We ran transition-state theory on HSE06-D3(BJ)//r2SCAN+rVV10 on HfCl4 adsorbed on a full inhibitor layer of butylphosphonic acid (bound by BuPO3H2 + OH* → PC4H10O3* + H2O; 0.7 per nm²) on methylated amorphous SiO2 (a model of SiOCH), with 2.8 Si-CH3 and 1.4 OH per nm² (1.45 nm² cell, gas at 10 Pa) (remark: not checked against measurements; one patch of a glass that a learned potential made; the slab may have a lower form; with estimated vibrations) and found that its log10 of the equilibrium fractional coverage by the intact molecule, ignoring reactions (250 °C) is 0.0.
When Mo(CO)6 adsorbed on a full inhibitor layer of butyl(dimethylamino)dimethylsilane (bound by SiMe2(nBu)(NMe2) → SiC8H20N* + ½ H2; 2.0 per nm²), less one molecule per cell, on bare W(110) (1.48 nm² cell, gas at 10 Pa) is calculated with transition-state theory on r2SCAN+rVV10 (remark: not checked against measurements; its electronic state is in doubt; with estimated vibrations), the log10 of the equilibrium fractional coverage by the intact molecule, ignoring reactions (250 °C) is -7.6.